Simulation summary

1. tetragonal HgBe$_{4}$S$_{5}$ in I-4m2: GGA-PBEsol (remark: without LO-TO splitting) highest-frequency Γ mode without LO–TO splitting 634 cm-1
2. tetragonal GdSc$_{4}$ in I4/mmm: GGA-PBEsol (remark: not the ground state; without LO-TO splitting) highest-frequency Γ mode without LO–TO splitting 199 cm-1
3. Zr2PbGeS6Se2 in Cm, at 1.5 GPa: PET-OMat-S+D3(BJ) (machine-learned potential) (remark: without LO-TO splitting) highest-frequency Γ mode without LO–TO splitting 508 cm-1
4. AgLuZn in P-62m: SevenNet-l3i5 (machine-learned potential) (remark: doubtful: it relaxed to a cell whose proportions differ from the given one's by over 8%; without LO-TO splitting) highest-frequency Γ mode without LO–TO splitting 149 cm-1
5. cubic Sr$_{6}$ZrO$_{8}$ in Fm-3m: PET-OMat-S+D3(BJ) (machine-learned potential) (remark: without LO-TO splitting) highest-frequency Γ mode without LO–TO splitting 551 cm-1
6. cubic Cs$_{2}$SiCl$_{6}$ in Fm-3m: AM05 (remark: without LO-TO splitting) highest-frequency Γ mode without LO–TO splitting 408 cm-1
7. monoclinic TiNbSe$_{4}$ in P2/m: rVV10 (remark: without LO-TO splitting) highest-frequency Γ mode without LO–TO splitting 288 cm-1
8. cubic ordered Cd$_{0.75}$Hg$_{0.25}$S in P-43m: GGA-PBEsol (remark: without LO-TO splitting) highest-frequency Γ mode without LO–TO splitting 284 cm-1
9. tetragonal ZnGa$_{2}$SiN$_{4}$ in I-42m, using the ZnGa$_{2}$GeN$_{4}$ cell parameters: r²SCAN (remark: without LO-TO splitting) highest-frequency Γ mode without LO–TO splitting 765 cm-1
10. LaZrBiO6 in P312, on the lattice of LaZrSbO6: r²SCAN (remark: without LO-TO splitting) highest-frequency Γ mode without LO–TO splitting 659 cm-1
11. monoclinic Zr$_{2}$HgI$_{2}$Br$_{2}$ in C2/m: PET-OMAD-S (machine-learned potential) (remark: without LO-TO splitting) highest-frequency Γ mode without LO–TO splitting 229 cm-1
12. Hg3Se2Te in C2: r²SCAN (remark: without LO-TO splitting) highest-frequency Γ mode without LO–TO splitting 228 cm-1
13. tetragonal V$_{4}$Au in I4/m: HSE (remark: without LO-TO splitting) highest-frequency Γ mode without LO–TO splitting 285 cm-1
14. NiAs-type SnCu in P63/mmc, +2% biaxial strain in the (0001) plane, other dimensions held: HISS (remark: without LO-TO splitting) highest-frequency Γ mode without LO–TO splitting 224 cm-1
15. tetragonal VN in I4$_{1}$md: PET-OMAD-S (machine-learned potential) (remark: without LO-TO splitting) highest-frequency Γ mode without LO–TO splitting 646 cm-1
16. 211 MAX phase V$_{2}$AlC, -2% [11-20] uniaxial strain: HSE (remark: without LO-TO splitting) highest-frequency Γ mode without LO–TO splitting 736 cm-1
17. tetragonal VSn$_{3}$ in I4/mmm: HISS (remark: without LO-TO splitting) highest-frequency Γ mode without LO–TO splitting 143 cm-1
18. orthorhombic La$_{2}$Sc$_{3}$P$_{4}$As in Imm2, +0.8% equibiaxial strain in (010): r²SCAN (remark: without LO-TO splitting) highest-frequency Γ mode without LO–TO splitting 317 cm-1
19. trigonal CsPdO$_{6}$Br in P312: MACE-MPA-0+D3(BJ) (machine-learned potential) (remark: without LO-TO splitting) highest-frequency Γ mode without LO–TO splitting 574 cm-1
20. tetragonal Sr$_{2}$Zn$_{2}$BiSbF$_{2}$ in P4mm, using the Ba$_{2}$Zn$_{2}$BiSbF$_{2}$ cell parameters: PET-MAD-S 1.6 (machine-learned potential) (remark: without LO-TO splitting) highest-frequency Γ mode without LO–TO splitting 231 cm-1
21. B2S2Te9 in C2: rVV10 (remark: without LO-TO splitting) highest-frequency Γ mode without LO–TO splitting 511 cm-1
22. cubic LaCu$_{3}$B in Pm-3m: PET-OMAD-S (machine-learned potential) (remark: without LO-TO splitting) highest-frequency Γ mode without LO–TO splitting 445 cm-1
23. Mg2AgGaTe4 in I-42m: GGA-PBEsol (remark: without LO-TO splitting) highest-frequency Γ mode without LO–TO splitting 260 cm-1
24. Hg4CdSeTe4 in R3m, +2.4% shear strain between [11-20] and [0001]: PET-OMat-S+D3(BJ) (machine-learned potential) (remark: without LO-TO splitting) highest-frequency Γ mode without LO–TO splitting 160 cm-1